DFT results

the reaction CHC* → C2* + H* on Si-terminated HfSi(210) (axes b < c < a) | harmonic transition-state theory on RPBE//rev-vdW-DF2 | log10 of the forward rate constant in s⁻¹ (200 °C) 2.1 | log10 of the forward rate constant in s⁻¹ (300 °C) 4.0 | log10 of the forward rate constant in s⁻¹ (400 °C) 5.4 | log10 of the backward rate constant in s⁻¹ (300 °C, per site at unit coverages) 6.3
SiF2* → SiF* + F* on the Si-terminated NiSi2(111) surface | harmonic transition-state theory on rev-vdW-DF2 (remark: this method missed its lab check on barriers) | log10 of the forward rate constant in s⁻¹ (200 °C) 6.0 | log10 of the forward rate constant in s⁻¹ (300 °C) 7.2 | log10 of the forward rate constant in s⁻¹ (400 °C) 8.0 | log10 of the backward rate constant in s⁻¹ (300 °C, per site at unit coverages) 6.6 | log10 of the reaction probability per collision from the gas (300 °C) 0.0
SiCl2CH2CHCH2* → SiClCH2CHCH2* + Cl* on the Si-terminated CoSi2(111) surface | harmonic transition-state theory on optB88-vdW//rev-vdW-DF2 (remark: the same calculation in rev-vdW-DF2 missed its lab check on barriers) | log10 of the forward rate constant in s⁻¹ (200 °C) 8.7 | log10 of the forward rate constant in s⁻¹ (300 °C) 9.5 | log10 of the forward rate constant in s⁻¹ (400 °C) 10.0 | log10 of the backward rate constant in s⁻¹ (300 °C, per site at unit coverages) 11.0
SiF2CH3* → SiFCH3* + F* on the Si-terminated Mo3Si(110) surface | harmonic transition-state theory on optB88-vdW//rev-vdW-DF2 (remark: the same calculation in rev-vdW-DF2 missed its lab check on barriers) | log10 of the forward rate constant in s⁻¹ (200 °C) 9.1 | log10 of the forward rate constant in s⁻¹ (300 °C) 9.8 | log10 of the forward rate constant in s⁻¹ (400 °C) 10.2 | log10 of the backward rate constant in s⁻¹ (300 °C, per site at unit coverages) 11.4
the reaction SiFI2* → SiFI* + I* on Si-terminated hexagonal MoSi2(10-11) | harmonic transition-state theory on optB88-vdW//rev-vdW-DF2 (remark: the same calculation in rev-vdW-DF2 missed its lab check on barriers; an adsorbate has partly split; the surface itself rearranges) | log10 of the forward rate constant in s⁻¹ (200 °C) 10.8 | log10 of the forward rate constant in s⁻¹ (300 °C) 11.1 | log10 of the forward rate constant in s⁻¹ (400 °C) 11.3
reaction Ti(cyclo[CCHCHCHCH])(Cp)* → Ti(Cp)* + cyclo[CCHCHCHCH]* on Si-terminated C54-TiSi2(111) | harmonic transition-state theory on rev-vdW-DF2 (remark: this method missed its lab check on barriers) | log10 of the forward rate constant in s⁻¹ (200 °C) 2.8 | log10 of the forward rate constant in s⁻¹ (300 °C) 4.7 | log10 of the forward rate constant in s⁻¹ (400 °C) 6.1
surface step CH2C(C)O* + O* → CHC(C)O* + OH* on the (211) face of rhodium | harmonic transition-state theory on RPBE//rev-vdW-DF2 | log10 of the forward rate constant in s⁻¹ (200 °C, per site at unit coverages) -6.5 | log10 of the forward rate constant in s⁻¹ (300 °C, per site at unit coverages) -3.1 | log10 of the forward rate constant in s⁻¹ (400 °C, per site at unit coverages) -0.7 | log10 of the backward rate constant in s⁻¹ (300 °C, per site at unit coverages) -5.4
the reaction Ru(chd)(CO)3* → Ru(CO)3* + chd* on Ru(0001) precovered with 7.5 H per nm², 1.59 nm² cell, chd: 1,3-cyclohexadiene | harmonic transition-state theory on RPBE//rev-vdW-DF2 (remark: DFT didn't follow the whole path; may be too fast, as any rise to the separated fragments isn't counted) | log10 of the forward rate constant in s⁻¹ (200 °C) -3.1 | log10 of the forward rate constant in s⁻¹ (300 °C) 0.1 | log10 of the forward rate constant in s⁻¹ (400 °C) 2.4 | log10 of the reaction probability per collision from the gas (300 °C, if the layer doesn't block it) -12.9
N2H4(ads) → NH2NH(ads) + H(ads) on the Ni(111) surface | harmonic transition-state theory on r2SCAN+rVV10//rev-vdW-DF2 (remark: the same calculation in rev-vdW-DF2 missed its lab check on barriers) | log10 of the forward rate constant in s⁻¹ (200 °C) 5.1 | log10 of the forward rate constant in s⁻¹ (300 °C) 6.6 | log10 of the forward rate constant in s⁻¹ (400 °C) 7.6 | log10 of the backward rate constant in s⁻¹ (300 °C, per site at unit coverages) 0.5 | log10 of the reaction probability per collision from the gas (300 °C) 0.0
surface reaction CHCCHC_ads → CCHCC_ads + H_ads on IrAl(110), Al/Ir termination | harmonic transition-state theory on r2SCAN+rVV10//rev-vdW-DF2 (remark: the same calculation in rev-vdW-DF2 missed its lab check on barriers; a much lower path may exist) | log10 of the forward rate constant in s⁻¹ (200 °C) 0.7 | log10 of the forward rate constant in s⁻¹ (300 °C) 3.0 | log10 of the forward rate constant in s⁻¹ (400 °C) 4.6 | log10 of the backward rate constant in s⁻¹ (300 °C, per site at unit coverages) 3.8
surface step Ir(CH2CHCH2)* + O* → Ir(CH2CCH2)* + OH* on the (211) face of iridium | harmonic transition-state theory on r2SCAN+rVV10//rev-vdW-DF2 (remark: the same calculation in rev-vdW-DF2 missed its lab check on barriers) | log10 of the forward rate constant in s⁻¹ (200 °C, per site at unit coverages) -4.5 | log10 of the forward rate constant in s⁻¹ (300 °C, per site at unit coverages) -1.5 | log10 of the forward rate constant in s⁻¹ (400 °C, per site at unit coverages) 0.7 | log10 of the backward rate constant in s⁻¹ (300 °C, per site at unit coverages) -1.3
surface reaction Al(CH3)2(ads) + MoBr4(ads) → Al(CH3)2Br(ads) + MoBr3(ads) on Mo(110) | harmonic transition-state theory on optB88-vdW//rev-vdW-DF2 (remark: the same calculation in rev-vdW-DF2 missed its lab check on barriers; only an estimate, as no saddle converged; a reactant or product has no intact minimum) | log10 of the forward rate constant in s⁻¹ (200 °C, per site at unit coverages) 3.6 | log10 of the forward rate constant in s⁻¹ (300 °C, per site at unit coverages) 5.1 | log10 of the forward rate constant in s⁻¹ (400 °C, per site at unit coverages) 6.1
W(CH3)4* → W(CH3)3* + CH3* on Si-terminated tetragonal WSi2(112) | harmonic transition-state theory on RPBE//rev-vdW-DF2 (remark: no saddle, as the path falls straight to the products) | log10 of the forward rate constant in s⁻¹ (200 °C) 12.2 | log10 of the forward rate constant in s⁻¹ (300 °C) 12.3 | log10 of the forward rate constant in s⁻¹ (400 °C) 12.4 | log10 of the backward rate constant in s⁻¹ (300 °C, per site at unit coverages) -1.1
the reaction CH3NH2* → CH2NH2* + H* on Hf/N-terminated HfN(100) | harmonic transition-state theory on optB88-vdW//rev-vdW-DF2 (remark: the same calculation in rev-vdW-DF2 missed its lab check on barriers; the program warned about an electronic state) | log10 of the forward rate constant in s⁻¹ (200 °C) -1.3 | log10 of the forward rate constant in s⁻¹ (300 °C) 1.0 | log10 of the forward rate constant in s⁻¹ (400 °C) 2.6 | log10 of the backward rate constant in s⁻¹ (300 °C, per site at unit coverages) -1.7 | log10 of the reaction probability per collision from the gas (300 °C) -4.9
CO(ads) → C(ads) + O(ads) on Pt(111) | harmonic transition-state theory on r2SCAN+rVV10//rev-vdW-DF2 (remark: the same calculation in rev-vdW-DF2 missed its lab check on barriers) | log10 of the forward rate constant in s⁻¹ (200 °C) -24.9 | log10 of the forward rate constant in s⁻¹ (300 °C) -18.4 | log10 of the forward rate constant in s⁻¹ (400 °C) -13.8 | log10 of the backward rate constant in s⁻¹ (300 °C, per site at unit coverages) -4.8 | log10 of the reaction probability per collision from the gas (300 °C) -16.2
surface reaction CH3NH2_ads → CH2NH2_ads + H_ads on CoSi(100), Co/Si termination | harmonic transition-state theory on rev-vdW-DF2 (remark: this method missed its lab check on barriers) | log10 of the forward rate constant in s⁻¹ (200 °C) 2.3 | log10 of the forward rate constant in s⁻¹ (300 °C) 4.0 | log10 of the forward rate constant in s⁻¹ (400 °C) 5.2 | log10 of the backward rate constant in s⁻¹ (300 °C, per site at unit coverages) 7.4 | log10 of the reaction probability per collision from the gas (300 °C) -0.9
elementary step CH2NH* + * → CH2* + NH* on Al-terminated Al3Ta(110) | harmonic transition-state theory on rev-vdW-DF2 (remark: this method missed its lab check on barriers) | log10 of the forward rate constant in s⁻¹ (200 °C) 4.9 | log10 of the forward rate constant in s⁻¹ (300 °C) 6.5 | log10 of the forward rate constant in s⁻¹ (400 °C) 7.6 | log10 of the backward rate constant in s⁻¹ (300 °C, per site at unit coverages) -2.4 | log10 of the reaction probability per collision from the gas (300 °C) 0.0
the reaction AlH(CH3)2Cl* → AlH(CH3)Cl* + CH3* on Al/Sc-terminated Al3Sc(111) | harmonic transition-state theory on RPBE//rev-vdW-DF2 | log10 of the forward rate constant in s⁻¹ (200 °C) 2.2 | log10 of the forward rate constant in s⁻¹ (300 °C) 4.0 | log10 of the forward rate constant in s⁻¹ (400 °C) 5.2 | log10 of the backward rate constant in s⁻¹ (300 °C, per site at unit coverages) 5.3
I* + NH3* → HI* + NH2* on Ru/Si-terminated CsCl-type RuSi(110) | harmonic transition-state theory on RPBE//rev-vdW-DF2 | log10 of the forward rate constant in s⁻¹ (200 °C, per site at unit coverages) -7.3 | log10 of the forward rate constant in s⁻¹ (300 °C, per site at unit coverages) -3.9 | log10 of the forward rate constant in s⁻¹ (400 °C, per site at unit coverages) -1.6 | log10 of the backward rate constant in s⁻¹ (300 °C, per site at unit coverages) 10.8
cleavage of fluorine from surface-bound CF2CCHC(CF2)O, with CFCCHC(CF2)O and F both staying adsorbed, on θ-CuAl2(001) terminated by aluminum | harmonic transition-state theory on RPBE//rev-vdW-DF2 | log10 of the forward rate constant in s⁻¹ (200 °C) 10.7 | log10 of the forward rate constant in s⁻¹ (300 °C) 11.0 | log10 of the forward rate constant in s⁻¹ (400 °C) 11.3 | log10 of the backward rate constant in s⁻¹ (300 °C, per site at unit coverages) -6.5
SiI3(ads) → SiI2(ads) + I(ads) on the Cu(111) surface | harmonic transition-state theory on rev-vdW-DF2 (remark: this method missed its lab check on barriers; the path may rise further; only an estimate, as no saddle converged; further bonds break past the saddle) | log10 of the forward rate constant in s⁻¹ (200 °C) 12.1 | log10 of the forward rate constant in s⁻¹ (300 °C) 12.1 | log10 of the forward rate constant in s⁻¹ (400 °C) 12.1 | log10 of the backward rate constant in s⁻¹ (300 °C, per site at unit coverages) 9.4
the reaction CH3CH2CH2CH* → CH3CH2CH2C* + H* on Al/Ni-terminated NiAl(110) | harmonic transition-state theory on RPBE//rev-vdW-DF2 | log10 of the forward rate constant in s⁻¹ (200 °C) 11.2 | log10 of the forward rate constant in s⁻¹ (300 °C) 11.6 | log10 of the forward rate constant in s⁻¹ (400 °C) 12.0 | log10 of the backward rate constant in s⁻¹ (300 °C, per site at unit coverages) 7.6
Al(C2H5)F2* → Al(C2H5)F* + F* on the Al-terminated Al3Ti(110) surface | harmonic transition-state theory on optB88-vdW//rev-vdW-DF2 (remark: the same calculation in rev-vdW-DF2 missed its lab check on barriers) | log10 of the forward rate constant in s⁻¹ (200 °C) 6.8 | log10 of the forward rate constant in s⁻¹ (300 °C) 8.0 | log10 of the forward rate constant in s⁻¹ (400 °C) 8.7 | log10 of the backward rate constant in s⁻¹ (300 °C, per site at unit coverages) 11.7 | log10 of the reaction probability per collision from the gas (300 °C) 0.0
the reaction Ni(CH2CHCH2)* + H* → Ni* + CH3CHCH2* on Ni-terminated δ-Ni2Si(100) (axes b < a < c) | harmonic transition-state theory on rev-vdW-DF2 (remark: this method missed its lab check on barriers; the saddle is only one stage's, and another may be higher; DFT didn't follow the whole path) | log10 of the forward rate constant in s⁻¹ (200 °C, per site at unit coverages) 8.2 | log10 of the forward rate constant in s⁻¹ (300 °C, per site at unit coverages) 9.0 | log10 of the forward rate constant in s⁻¹ (400 °C, per site at unit coverages) 9.6 | log10 of the backward rate constant in s⁻¹ (300 °C, per site at unit coverages) 7.9
surface reaction Ti(N(CH3)2)(NH2)(ads) + H(ads) → Ti(NH2)(ads) + HN(CH3)2(ads) on N/Ti-terminated TiN(100) | harmonic transition-state theory on RPBE//rev-vdW-DF2 (remark: the saddle is only one stage's, and another may be higher; DFT didn't follow the whole path) | log10 of the forward rate constant in s⁻¹ (200 °C, per site at unit coverages) -3.2 | log10 of the forward rate constant in s⁻¹ (300 °C, per site at unit coverages) -0.3 | log10 of the forward rate constant in s⁻¹ (400 °C, per site at unit coverages) 1.8 | log10 of the backward rate constant in s⁻¹ (300 °C, per site at unit coverages) 9.5
reaction IrF6* + Si* → IrF5* + SiF* on Si-terminated IrSi(011) (axes b < a < c) | harmonic transition-state theory on optB88-vdW//rev-vdW-DF2 (remark: the same calculation in rev-vdW-DF2 missed its lab check on barriers; the path may rise further; only an estimate, as no saddle converged; further bonds break past the saddle) | log10 of the forward rate constant in s⁻¹ (200 °C, per site at unit coverages) 9.2 | log10 of the forward rate constant in s⁻¹ (300 °C, per site at unit coverages) 9.8 | log10 of the forward rate constant in s⁻¹ (400 °C, per site at unit coverages) 10.2 | log10 of the backward rate constant in s⁻¹ (300 °C, per site at unit coverages) -11.1
reaction RuF5* + AlH2* → RuF4* + AlH2F* on the Al-terminated RuAl(100) surface | harmonic transition-state theory on RPBE//rev-vdW-DF2 | log10 of the forward rate constant in s⁻¹ (200 °C, per site at unit coverages) 4.0 | log10 of the forward rate constant in s⁻¹ (300 °C, per site at unit coverages) 5.7 | log10 of the forward rate constant in s⁻¹ (400 °C, per site at unit coverages) 6.8 | log10 of the backward rate constant in s⁻¹ (300 °C, per site at unit coverages) -11.6
the reaction CH2CC* → CHCC* + H* on Si-terminated Mo5Si3(110) | harmonic transition-state theory on optB88-vdW//rev-vdW-DF2 (remark: the same calculation in rev-vdW-DF2 missed its lab check on barriers) | log10 of the forward rate constant in s⁻¹ (200 °C) 3.3 | log10 of the forward rate constant in s⁻¹ (300 °C) 5.0 | log10 of the forward rate constant in s⁻¹ (400 °C) 6.3 | log10 of the backward rate constant in s⁻¹ (300 °C, per site at unit coverages) 4.9
reaction Al(CH2CHCH2)(N(CH3)2)* → Al(N(CH3)2)* + CH2CHCH2* on Al/Co-terminated CoAl(110) | harmonic transition-state theory on RPBE//rev-vdW-DF2 | log10 of the forward rate constant in s⁻¹ (200 °C) 13.0 | log10 of the forward rate constant in s⁻¹ (300 °C) 13.1 | log10 of the forward rate constant in s⁻¹ (400 °C) 13.1 | log10 of the backward rate constant in s⁻¹ (300 °C, per site at unit coverages) 5.6
MoOCl4* + H* → MoOCl3* + HCl* on the Mo/N-terminated β-Mo2N(001) surface | harmonic transition-state theory on r2SCAN+rVV10//rev-vdW-DF2 (remark: the same calculation in rev-vdW-DF2 missed its lab check on barriers; probably too high; only an estimate, as no saddle converged) | log10 of the forward rate constant in s⁻¹ (200 °C, per site at unit coverages) 0.6 | log10 of the forward rate constant in s⁻¹ (300 °C, per site at unit coverages) 3.1 | log10 of the forward rate constant in s⁻¹ (400 °C, per site at unit coverages) 4.9 | log10 of the backward rate constant in s⁻¹ (300 °C, per site at unit coverages) 11.7
the reaction Co(CO)2* → Co(CO)* + CO* on Co(0001) | harmonic transition-state theory on optB88-vdW//rev-vdW-DF2 (remark: the same calculation in rev-vdW-DF2 missed its lab check on barriers) | log10 of the forward rate constant in s⁻¹ (200 °C) 10.2 | log10 of the forward rate constant in s⁻¹ (300 °C) 10.7 | log10 of the forward rate constant in s⁻¹ (400 °C) 11.1 | log10 of the backward rate constant in s⁻¹ (300 °C, per site at unit coverages) 11.6